DFT results

According to r²SCAN, V_O with 2 added H near the m-HfO2(001)/a-SiO2 interface (0.5 Å from interface 2, on the monoclinic HfO2 side) (remark: one site in one model; the passivant doesn't stay bonded at the defect; a nearby site is lower; a lower state of another sort isn't counted; includes a wider rearrangement of the stack; the same calculation in HSE06 missed its lab check) has a trap level Et(+4/+2) above EV of monoclinic HfO2 of 1.41 eV.